{"formula": "Pb diffusion along the Σ5 (310)[001] symmetric tilt grain boundary in fcc Rh", "xc": "RPBE", "remark": "the same calculation in r2SCAN missed its lab check; may depend on the cell's width", "migration barrier of the Pb interstitial or interstitialcy (along [1-30]) [eV]": 1.41}